{"compound": "Cs4 O5 Te1", "space_group": "No. 79", "method": "r²SCAN+rVV10", "magnetic moment [μB per atom]": 0.00}
{"compound": "Cs1 Rh2 Sc3 Sn1", "space_group": "No. 139", "method": "r²SCAN", "magnetic moment [μB per atom]": 0.00}